Simulation summary

compound & symmetry & case & functional & result \\
\hline
manganese cobalt boride MnCoB2 & Pmn21 & - & DFT (PBEsol) & volumetric mass density 7.206 g/cm3; avg. NN distance r_NN 1.959 Å; lattice constant a 3.010 Å; b-axis length 5.220 Å; lattice parameter c 3.974 Å; Mn-site bond length averaged over the 7 nearest neighbours 2.148 Å \\
AuCu3-type In3Sc & - & -1.5% (111) biaxial strain & r2SCAN meta-GGA & electronic density of states near the Fermi level (within about 0.2 eV) 0.473 states/eV per atom; strain energy E_s 4.103 meV per atom; average in-plane stress (tensile positive) -1.829 GPa \\